Calculations on cobalt incorporated on the lanthanum sublattice in A-type lanthanum oxide (net magnetization 3 μB (q = -1), 2 μB (q = -2), metastable geometry for q = -2) with r2SCAN (remark: it has rearranged away from the named sites; the carrier changes its orbital on the way; a real capture probably passes through an excited state; one vibration describes it poorly; the host also self-traps holes; from an extrapolated curve; such barriers missed their lab check, and real ones can be far lower) yield a Marcus barrier for hole capture in charge state -2 of 0.56 eV.
Calculations on an arsenic vacancy adjacent to nitrogen incorporated on the arsenic sublattice in zinc-blende gallium arsenide (N↑ − N↓ equivalent to 0 μB at q = +1 and 1 μB at q = 0) with HISS (remark: one charge is never the lowest (negative U); such barriers missed their lab check, and real ones can be far lower) yield an activation barrier for capture of an electron at charge +1, Marcus model of 0.01 eV, a classical barrier for hole capture at charge state 0 (configuration-coordinate diagram) of 0.20 eV and a Marcus barrier for hole capture in charge state 0 of 0.09 eV.